First-principles data

With DFT (PBEsol), we obtain for Li6O2BrCl in P4/mmm (1 + 1 superlattice) (remark: doubtful) an effective mass of electrons of 0.42 m_0.
With rev-vdW-DF2, we obtain for Mo₂W₂SeTe₇ in Pm (1/1 SL) (remark: doubtful) an effective mass of electrons of 0.54 m_0.
Calculations on AlGaAs₂ in P3m1 (2/2 SL) with GLLB-SC yield an effective mass of electrons of 0.12 m_0.
With DFT (r2SCAN), we obtain for YScAl₂N₄ in Cm an effective mass of electrons of 0.40 m_0.
With DFT (PBEsol), we obtain for BiScO3 in R3c an effective mass of electrons of 0.73 m_0.
With DFT (r2SCAN), we obtain for Sn₄TeSeS₆ in C2 (2/2 SL) an effective mass of electrons of 0.35 m_0.
With DFT (PBEsol), we obtain for HfZrSiGeO8 in P2 (2 + 2 superlattice) (remark: doubtful) an effective mass of electrons of 2.05 m_0.
With DFT (r2SCAN), we obtain for Sn₂Pb₂SSe₃ in Pm (2/2 SL) an effective mass of electrons of 0.24 m_0.
Calculations on Pb₃CdSe₄ in C2/m with DFT (r2SCAN) (remark: doubtful) yield an effective mass of electrons of 0.23 m_0.
With DFT (LDA), we obtain for ScAlB₂N₄ in P3m1 (1/1 SL) an effective mass of electrons of 1.14 m_0.
With DFT (PBE), we obtain for Ba2TeSe in P4/nmm (2 + 2 superlattice) (remark: doubtful) an effective mass of electrons of 0.32 m_0.
With DFT (PBEsol), we obtain for Sn₂Ge₂SeSTe₂ in Pm (2/2 SL) (remark: doubtful: the gap is so narrow that the bands may be inverted) an effective mass of electrons of 0.42 m_0.
With DFT (PBE), we obtain for CdHgTe₂ in P2 (2/2 SL) (remark: doubtful: the gap is so narrow that the bands may be inverted) an effective mass of electrons of 0.18 m_0.
With DFT (PBE), we obtain for zincblende AlP an effective mass of electrons of 0.33 m_0.
Calculations on SrZn₂N₂ in P3̄m1 with GLLB-SC yield an effective mass of electrons of 0.14 m_0.
Calculations on Ga₃P₂As in Cm with DFT (PBEsol) yield an effective mass of electrons of 0.16 m_0.
With DFT (LDA), we obtain for α-SnS an effective mass of electrons of 0.17 m_0. Experiment gives it an electron mass of 0.45 m_e (orthorhombic, density-of-states).
With DFT (PBE), we obtain for CdAlGaS₄ in I4̄ (1/1 SL) an effective mass of electrons of 0.23 m_0.
With DFT (r2SCAN), we obtain for Pb₂Cd₂Se₂TeS in Pm (1/1 SL) an effective mass of electrons of 0.20 m_0.
With WC, we obtain for Sc₂InN₃ in Immm an effective mass of electrons of 0.40 m_0.
Calculations on AlGaO₃ in Cm (1/1 SL) with DFT (PBEsol) yield an effective mass of electrons of 0.40 m_0.
With DFT (PBEsol), we obtain for CsKPtC2 in P2/c (2 + 2 superlattice) an effective mass of electrons of 0.32 m_0.
With r2SCAN+rVV10, we obtain for Cd₄TeSSe₂ in P3m1 (1/1 SL) an effective mass of electrons of 0.09 m_0.
With DFT (r2SCAN), we obtain for LaYO₃ in P3m1 (1/1 SL) an effective mass of electrons of 0.87 m_0.